We ran DFT (PBEsol) on Y₂SSe₂ (Immm) (remark: without LO-TO splitting) and found that its highest Γ-point phonon frequency is 266 cm⁻¹.
When YFI₂ (P6₃/mmc) (under biaxial strain of +3% in the (11-20) plane) is calculated with HSE06+D3 (remark: without LO-TO splitting), the highest Γ-point phonon frequency is 298 cm⁻¹.
We ran DFT (PBEsol) on AlTaO₄ (aluminium tantalate) (C2/c) (remark: without LO-TO splitting) and found that its highest Γ-point phonon frequency is 801 cm⁻¹.
When NbIn₂LiO₆ (R3) is calculated with DFT (r2SCAN) (remark: without LO-TO splitting), the highest Γ-point phonon frequency is 733 cm⁻¹.
We ran DFT (r2SCAN) on ZnSiSe3 (R-3) (remark: without LO-TO splitting) and found that its highest Γ-point phonon frequency is 412 cm⁻¹.
When HgSn₂Pb₃Te₆ (C2/m) is calculated with MACE-MPA-0 (machine-learned potential) (remark: without LO-TO splitting), the highest Γ-point phonon frequency is 103 cm⁻¹.
We ran PET-OMat-S (machine-learned potential) on Al₂In₂N₃As (Cmm2) (at a pressure of 1.5 GPa) (remark: without LO-TO splitting) and found that its highest Γ-point phonon frequency is 604 cm⁻¹.
We ran r2SCAN+D3(BJ) on Pt₂NbSe₃Te₃ (P3m1) (remark: without LO-TO splitting) and found that its highest Γ-point phonon frequency is 251 cm⁻¹.
We ran PBEsol+U+SOC on Be₃CdSTe₃ (R3m) (remark: without LO-TO splitting) and found that its highest Γ-point phonon frequency is 499 cm⁻¹.
When ScIn2AlN4 (Cmmm) is calculated with DFT (PBEsol) (remark: without LO-TO splitting), the highest Γ-point phonon frequency is 644 cm⁻¹.
We ran DFT (r2SCAN) on LiPd₇ (Fm-3m) (remark: without LO-TO splitting) and found that its highest Γ-point phonon frequency is 323 cm⁻¹.
When ordered In₀.₅Al₀.₅P (P3m1) (under biaxial strain of +3% in the (0001) plane) is calculated with DFT (PBEsol) (remark: without LO-TO splitting), the highest Γ-point phonon frequency is 401 cm⁻¹.
When YB₂ (yttrium diboride) (I4/mmm) is calculated with DFT (LDA) (remark: without LO-TO splitting), the highest Γ-point phonon frequency is 1094 cm⁻¹.
We ran DFT (r2SCAN) on ordered Ga₀.₂Al₀.₈As₀.₂Sb₀.₈ (R3m) (under biaxial strain of +3% in the (0001) plane) (remark: without LO-TO splitting) and found that its highest Γ-point phonon frequency is 354 cm⁻¹.
When Hf₃S₄Te₂ (C2/m) is calculated with HSE06+D3(BJ) (remark: without LO-TO splitting), the highest Γ-point phonon frequency is 336 cm⁻¹.
We ran DFT (PBEsol) on ordered Mg₀.₂Zn₀.₈S₀.₂Se₀.₈ (I-4m2) (uniaxially strained by -2% along [001]) (remark: without LO-TO splitting) and found that its highest Γ-point phonon frequency is 340 cm⁻¹.
When InBiAu (F-43m) is calculated with DFT (PBEsol) (remark: without LO-TO splitting), the highest Γ-point phonon frequency is 99 cm⁻¹.
When KScF₄ (P4/mmm) is calculated with DFT (PBEsol) (remark: without LO-TO splitting), the highest Γ-point phonon frequency is 453 cm⁻¹.
We ran DFT (PBEsol) on HgK₂GeSe₄ (I-42m) (remark: without LO-TO splitting) and found that its highest Γ-point phonon frequency is 264 cm⁻¹.
When Li₂Ti (P6/mmm) is calculated with BEEF-vdW (remark: without LO-TO splitting), the highest Γ-point phonon frequency is 320 cm⁻¹.
When ScNbO4 (C2/m) is calculated with PET-OMAD-S (machine-learned potential) (remark: without LO-TO splitting), the highest Γ-point phonon frequency is 841 cm⁻¹.
We ran DFT (r2SCAN) on B₃N₂P (Imm2) (under biaxial strain of -0.5% in the (100) plane) (remark: without LO-TO splitting) and found that its highest Γ-point phonon frequency is 1026 cm⁻¹.
We ran DFT (PBEsol) on SnNi₃ (Pm-3m) (keeping the Ni₃Ga lattice) (remark: without LO-TO splitting) and found that its highest Γ-point phonon frequency is 341 cm⁻¹.
We ran DFT (PBEsol) on AlRuTa (P-62m) (remark: without LO-TO splitting) and found that its highest Γ-point phonon frequency is 359 cm⁻¹.
We ran hybrid DFT (HSE06) on SrLi2O2 (I41/amd) (remark: without LO-TO splitting) and found that its highest Γ-point phonon frequency is 770 cm⁻¹.
We ran MACE-MPA-0 (machine-learned potential) on Cu₃V (I4/mmm) (keeping the VNi₃ lattice) (remark: without LO-TO splitting) and found that its highest Γ-point phonon frequency is 279 cm⁻¹.
We ran DFT (PBEsol) on CuLu₃O₆ (P-1) (remark: without LO-TO splitting) and found that its highest Γ-point phonon frequency is 633 cm⁻¹.
We ran MACE-MPA-0 (machine-learned potential) on PtNiAgAl3 (P4mm) (remark: doubtful: it relaxed to a cell whose proportions differ from the given one's by over 8%; without LO-TO splitting) and found that its highest Γ-point phonon frequency is 315 cm⁻¹.
We ran hybrid DFT (HSE06) on ordered Mg₀.₂Zn₀.₈Se₀.₈Te₀.₂ (Cm) (remark: without LO-TO splitting) and found that its highest Γ-point phonon frequency is 290 cm⁻¹.
When SnPb₄Se₂Te₃ (R3m) is calculated with PET-OMat-S (machine-learned potential) (remark: without LO-TO splitting), the highest Γ-point phonon frequency is 141 cm⁻¹.
When CuBOSe (Cc) is calculated with DFT (PBEsol) (remark: without LO-TO splitting), the highest Γ-point phonon frequency is 1142 cm⁻¹.
We ran DFT (PBEsol) on Ba₃As₂Sb (P-62m) (remark: without LO-TO splitting) and found that its highest Γ-point phonon frequency is 197 cm⁻¹.